Computed values

Crystal; Symmetry; Theory; N(E) within ~0.4 eV of E_F [states/eV per atom]
BaCu2O3; P2/m; PBEsol+D3(BJ); 0.303
Ta3B2; P4/mbm; rev-vdW-DF2; 0.293